Calculated properties

formula, space group, case, functional, result
Cu1 Ir3, P4/mmm, -, BEEF-vdW, second-order elastic constant C13 184.7 GPa; second-order elastic constant C33 317.7 GPa; second-order elastic constant C44 161.2 GPa; Poisson's ratio νH in the Hill approximation 0.263; isotropic aggregate VP 4.843 km s⁻¹; transverse wave speed cT in a polycrystalline solid 2.745 km s⁻¹
Al1 Ga1 N2, P4/nmm, under biaxial strain of +1.6% in the (001) plane, LDA, calculated E_gap 1.64 eV